calcium lead bromide (Ca2PbBr6) (C2/m, #12) by rVV10 → softest optical mode frequency at q = 0 (negative if unstable) 15.30 1/cm